With rev-vdW-DF2, we obtain for CH2CH(a) → CH2C(a) + H(a) on the Ir(100) facet a length of the breaking C-H bond in the transition state of 1.51 Å, an abs(ν_imag) at the TS, rigid slab of 740 cm⁻¹, a net Bader charge of the adsorbate at the transition state of -0.30 e and a zero-point energy correction to the forward activation energy of -0.08 eV.
With rev-vdW-DF2, we obtain for the reaction CH3CH2I* → CH3CHI* + H* on Ru(0001) precovered with 9.8 O per nm² (1.02 nm² cell) (remark: the layer rearranges into a higher form than its reference, and a lower one may exist) a length of the breaking C-H bond in the transition state of 1.45 Å, an abs(ν_imag) at the TS, rigid slab of 700 cm⁻¹, a net Bader charge of the adsorbate at the transition state of 0.20 e and a zero-point energy correction to the forward activation energy of -0.15 eV.